First-principles data

gaseous AlOI, name: iodooxoaluminium | binary-encounter-Bethe (BEB) theory on Hartree-Fock orbitals with an ωB97M-V threshold (remark: not checked against measurements) | peak electron-impact total ionization cross section (TICS): 9.37 Å² | peak position of the electron-impact ionization cross section: 64 eV
(101)-oriented α-cristobalite SiO₂ with a single-silanol surface concentration of 4.9 × 10¹⁴ cm⁻², C atom (in a molecule with no bond to the surface; bonded to H, 2 C and Ru; C-C 1.44 to 1.52 Å, C-Ru 2.16 Å; one of 4 alike) of intact adsorbed (benzene)(1,3-cyclohexadiene)ruthenium, coverage 0.61 per nm² | PBEsol ΔSCF on r2SCAN+rVV10 geometries (remark: not checked against measurements) | core-level C 1s binding-energy shift (relative to C bonded to H, 2 C and Ru in gaseous Ru(C6H6)(chd), 1.43, 1.52 and 2.16 Å from its heavy neighbours): 0.20 eV
bare RuAl(110) surface, surface Ru atom (bonded to 6 Al and 4 Ru, and to F of the adsorbate; 0.1 Å above the adsorbate-free surface's top heavy atom) beside reacted SiMe3F (split into C2H6FSi (on Ru) and CH3 (on Ru)), coverage 1.00 per nm² | RPBE ΔSCF on r2SCAN+rVV10 geometries (remark: its lab check passed, but had no case like this; other products may be lower) | Ru 3d5/2 binding energy shift relative to the substrate peak: 0.04 eV
gaseous AlFI2 | r2SCAN+rVV10 | association energy of two monomers per dimer, negative if bound: -1.94 eV